Simulation summary

Compound, Space group, System, Method, Remark, Surface energy σ [J/m2], experiment
NiTa3S6, P6322, (0001) surface, DFT-r2SCAN, -, 0.5, -
Cd5TeSe4, I-4, (211) surface, r2SCAN+rVV10, -, 0.6, -
Ti10OsSb5, No. 97, (001)-oriented surface, DFT-r2SCAN, -, 1.5, -
monoclinic Y2O3, C2/m, (401) surface, DFT-r2SCAN, -, 1.1, "Y2O3 (monoclinic, C2/m): mean surface energy 2.78 J/m² (surface enthalpy)"
OsGe, No. 198, (221)-oriented surface, DFT-r2SCAN, may be polar, 1.8, -
CaAlSiN3, No. 9, (100)-oriented surface, DFT-r2SCAN, may be polar, 2.1, -
CuMnTeO6, No. 102, (211)-oriented surface, DFT-r2SCAN, -, 1.1, -
Sb6O13, No. 44, (100)-oriented surface, r2SCAN+rVV10, perhaps lowered by a distortion, 1.1, -
Ca3PI3, No. 214, (210)-oriented surface, DFT-r2SCAN, -, 0.4, -
Y3RuO6, No. 148, (21-31)-oriented surface, DFT-r2SCAN, -, 1.2, -
ilmenite-type MgSnO3, -, (10-14)-oriented surface, DFT-r2SCAN, -, 1.3, -
CuHg2AlS4, I-4, (102) surface, DFT-r2SCAN, -, 0.4, -
CuPS, Pbcn, (010) surface, DFT-r2SCAN, -, 0.5, -
FePd12Sn3, No. 123, (113)-oriented surface, DFT-r2SCAN, -, 1.4, -
Ca2H3Cl, No. 164, (10-11)-oriented surface, DFT-r2SCAN, may be polar, 0.8, -
6H-Ba3Cr2MoO9, -, (11-20)-oriented surface, DFT-r2SCAN, -, 1.2, -
BiAl(BO3)2, No. 5, (111)-oriented surface, DFT-r2SCAN, -, 0.9, -
MgBe2Se3, No. 9, (22-1)-oriented surface, DFT-r2SCAN, -, 0.7, -
rocksalt CsF, -, (311)-oriented surface, r2SCAN+rVV10, -, 0.4, -
AgAsF6, No. 225, (210)-oriented surface, DFT-r2SCAN, -, 0.2, -
V8MoCr2, No. 12, (310)-oriented surface, DFT-r2SCAN, -, 2.8, -
Sc2TeSe, No. 160, (02-21)-oriented surface, DFT-r2SCAN, -, 0.8, -
NaDyTi2O6, No. 44, (100)-oriented surface, r2SCAN+U, -, 1.3, -
Ca2TeO5, No. 15, (10-2)-oriented surface, DFT-r2SCAN, -, 1.1, -
Sr3CaS4, Cmmm, (010) surface, DFT-r2SCAN, -, 0.5, -
TaCo2B2, No. 139, "(114)-oriented surface, without spin polarization", DFT-r2SCAN, -, 3.3, -
Nb4V2Si5, No. 72, (251)-oriented surface, DFT-r2SCAN, -, 2.4, -
Cd4ZnSe5, No. 36, (510)-oriented surface, r2SCAN+rVV10, -, 0.4, -
MnGaAl, No. 129, (111)-oriented surface, DFT-r2SCAN, -, 1.4, -
chalcopyrite-type ZnGeP2, -, (101)-oriented surface, r2SCAN+rVV10, -, 1.1, -
RuSi4P4, No. 1, (11-1)-oriented surface, DFT-r2SCAN, -, 1.4, -
V4AlC3 MAX phase, -, (0001)-oriented surface, DFT-r2SCAN, -, 2.4, -